Simulation summary

We ran DFT (PBEsol) on CaSrO4 in I422 (+3% uniaxial strain along [001]) and found that its energy relative to the unstrained structure is 7.488 meV atom⁻¹ and its uniaxial stress (tension positive) is 6.447 GPa.
When PbSnSSe in R3m (-1.6% biaxial strain in the (0001) plane) is calculated with PET-MAD-S 1.6 (machine-learned potential), the energy relative to the unstrained structure is 2.974 meV atom⁻¹ and the mean in-plane stress σ∥ (positive = tensile) is -1.071 GPa.